First-principles data

At the BEEF-vdW level, cubic BaSrMnTeO6 [No. 216] (remark: not the ground state; doubtful: the cell and its end members may not have kept one structure) shows a ΔE_mix vs. Fm-3m Ba2MnTeO6 and Fm-3m Sr2MnTeO6 of 4.851 meV per atom.